{"formula": "HgGa2Se3Te", "sg": "P1", "case": "lithium replacing mercury, 1 in every 5 substituted", "xc": "SevenNet-0 (machine-learned potential)", "substitution energy [eV]": -1.47}